{"formula": "amorphous Zr0.85La0.15O1.4N0.35", "xc": "r2SCAN with HSE06's shift", "remark": "a learned potential made the glass", "calculated Tauc gap [eV]": 3.68, "refractive index at 633 nm": 2.313}
{"formula": "amorphous Al0.48Si0.3B0.22O1.02N0.42", "xc": "r2SCAN with HSE06's shift", "remark": "a learned potential made the glass", "calculated Tauc gap [eV]": 5.45, "refractive index at 633 nm": 1.741}
{"formula": "amorphous Si0.84Zr0.16O0.29N1.14", "xc": "r2SCAN with HSE06's shift", "remark": "a learned potential made the glass", "calculated Tauc gap [eV]": 3.64, "refractive index at 633 nm": 2.086}
{"formula": "amorphous S54Ag24Si22", "xc": "r2SCAN with HSE06's shift", "remark": "a learned potential made the glass; this method failed a lab check: Tauc gap, between like materials", "calculated Tauc gap [eV]": 2.62}